Simulation summary

Q: What does r2SCAN shifted to the HSE06 gap give for trigonal OsGaSrO6 (space group P312)?
A: The refractive index at 589 nm (across c) is 2.03 and the refractive index at 589 nm (along c) is 2.42.

Q: What does r2SCAN+U shifted to the HSE06 gap give for tetragonal TaRhMnO6 (space group P42nm)?
A: The refractive index at 589 nm (across c) is 2.90 and the refractive index at 589 nm (along c) is 2.99.

Task: estimate the r2SCAN+U shifted to the HSE06 gap result for trigonal AmFe2Ra3O9 (space group P-3m1).
Answer: refractive index at 589 nm (across c) 2.23 and refractive index at 589 nm (along c) 2.74

Task: estimate the r2SCAN+U+rVV10 shifted to the HSE06 gap result for orthorhombic VKCl5 (space group Imm2).
Answer: refractive index at 589 nm (along a) 1.88, refractive index at 589 nm (along b) 1.84 and refractive index at 589 nm (along c) 1.78

Q: What does r2SCAN shifted to the HSE06 gap give for Rb2KSnF8 (space group P2/m)?
A: The refractive index at 589 nm (along a) is 1.37, the refractive index at 589 nm (along b) is 1.38 and the refractive index at 589 nm (along c) is 1.49.

Task: estimate the r2SCAN shifted to the HSE06 gap result for trigonal PaRb3Ge2O8 (space group P-3m1).
Answer: refractive index at 589 nm (across c) 1.73 and refractive index at 589 nm (along c) 1.75

Task: estimate the r2SCAN shifted to the HSE06 gap result for monoclinic SnIn2K2O6 (space group C2/m).
Answer: refractive index at 589 nm (perpendicular to the ab plane) 1.77, refractive index at 589 nm (along b) 1.86 and refractive index at 589 nm (along a) 1.86

Q: What does r2SCAN+rVV10 shifted to the HSE06 gap give for triclinic C16H30Cl4N4O2U (space group P-1)?
A: The refractive index at 589 nm (nearly perpendicular to the bc plane) is 1.62, the refractive index at 589 nm (at 27° from b) is 1.70 and the refractive index at 589 nm (at 42° from c) is 1.73.